First-principles data

Ba3Mn2O8 in R-3m
functional: r2SCAN+U
mean phonon frequency (Ba): 95 cm-1
mean phonon frequency (Mn): 367 cm-1
mean phonon frequency (O): 388 cm-1